Calculated properties

Mn7Al2O6 in C2/m | r2SCAN | ⟨dNN⟩ (Al site, 10-fold coordination) 2.800 Å